First-principles data

We ran HSE06 on r2SCAN+rVV10 geometries on wurtzite Al<sub>0.67</sub>Sc<sub>0.33</sub>N with Mg on 12.5% of the cation sites and compensating vacancies on 4.17% of the N sites (stress-free, one quasi-random Al26Sc16Mg6N46 cell) (remark: this method missed its lab check) and found that its theoretical bandgap (counting any defect levels) is 2.31 eV.

When the 180° domain wall on (31-40) in wurtzite ZnS (an IDB* with a kink every 3½ cells, whose step moves those kinks, at -2% biaxial strain across the polar axis) is calculated with HSE06 on r2SCAN+rVV10 geometries (remark: not checked against measurements; small changes of the gap are unreliable), the theoretical bandgap (of a single domain, on the supercell's k-mesh) is 3.36 eV, the theoretical bandgap (with the walls, on the supercell's k-mesh) is 3.41 eV, the valence-band edge shift with respect to the single domain is 0.00 eV and the conduction band offset relative to a single domain is 0.05 eV.